Computed values

PBE+D3(BJ) predicts that orthorhombic Cd1 O6 Sn5 (Pmm2) (ε$_{biax}$ = +1% in the (001) plane) has an energy relative to the unstrained cell of 1.161 meV/atom and a mean in-plane stress, positive in tension of 1.253 GPa.
SevenNet-l3i5 (machine-learned potential) gives orthorhombic MgSiN2 (Pna21) (+3% uniaxial strain along [100]) an energy relative to the unstrained cell of 7.247 meV/atom and a uniaxial stress, positive in tension of 7.203 GPa.
PBEsol gives trigonal Cd1 Hg1 Te2 (P3m1) (-3% strain along [11$\bar{2}$0], no Poisson relaxation) an energy relative to the unstrained cell of 6.293 meV/atom and a uniaxial stress, positive in tension of -1.916 GPa.
MACE-MPA-0 (machine-learned potential) predicts that In3AlO6 (R3) (+0.5% biaxial strain in the (11-20) plane) has an energy relative to the unstrained cell of 0.498 meV/atom and a mean in-plane stress, positive in tension of 1.317 GPa.
PBE gives cubic perovskite KNbO$_3$ (-1.2% uniaxial deformation along [111]) an energy relative to the unstrained cell of 1.479 meV/atom and a uniaxial stress, positive in tension of -2.909 GPa.
MACE-MPA-0 (machine-learned potential) predicts that Heusler Rh2CuSn (Fm-3m) (+3.6% biaxial strain in the (001) plane, other dimensions held) has an energy relative to the unstrained cell of 36.91 meV/atom and a mean in-plane stress, positive in tension of 9.873 GPa.
SevenNet-0 (machine-learned potential) gives monoclinic Al1 Cd1 Ga1 S4 (P2) (+2% strain along [100], no Poisson relaxation) an energy relative to the unstrained cell of 1.475 meV/atom and a uniaxial stress, positive in tension of 0.995 GPa.
PET-OMat-S (machine-learned potential) predicts that tetragonal Al2 Fe1 La3 O9 (P4/mmm) (ε$_{biax}$ = +1.6% in the (001) plane) has an energy relative to the unstrained cell of 4.773 meV/atom and a mean in-plane stress, positive in tension of 3.654 GPa.